[SevenNet-0 (machine-learned potential)] Co-Ni-Cu compound CoNiCu4 (R-3m), gallium replacing nickel, 1/4 substitution (remark: doubtful: it relaxed to a cell whose proportions differ from the given one's by over 8%): ΔE_sub = -0.5 eV
[PBE+D3] LuIn3 (Pm-3m), (111) surface, 10.3 Å film: work function Φ = 4.0 eV
[r²SCAN+D3(BJ)-ATM] 2H-copper gallium oxide (P6_3/mmc), (10-10)-oriented surface, t_film = 12.7 Å: electron affinity = 4.0 eV
[PBEsol+D3] magnesium zinc oxide (MgZnO2) (P4/mmm), neutral magnesium-site vacancy, +3% biaxial strain in the (001) plane, 32-atom supercell: calculated largest eigenvalue gap in the neighborhood of the Fermi level = 1.539 eV, calculated HOMO-LUMO gap = 0.000 eV; vs measured: Mg0.5Zn0.5O (alloy): band gap = 4.5 eV (film, metastable solid solution)